First-principles data

5-layer stack of WS2 in AbA BcB CbC AcA CbC stacking, sites lettered from the bottom, anions in capitals
functional: rev-vdW-DF2 with spin-orbit coupling
remark: not checked against measurements
VBM at Γ relative to the vacuum level above: -5.374 eV
VBM weight on layer 1 from the bottom: 6 %
VBM weight on layer 2 from the bottom: 29 %
VBM weight on layer 3 from the bottom: 39 %
VBM weight on layer 4 from the bottom: 22 %
VBM weight on layer 5 from the bottom: 5 %

5-layer WSe₂ with AbA BcB AbA BcB AbA stacking, sites lettered from the bottom, anions in capitals
functional: rev-vdW-DF2
remark: not checked against measurements
valence-band maximum (VBM) vs. vacuum above the slab: -5.057 eV
CBM energy referenced to the top-surface vacuum level: -3.994 eV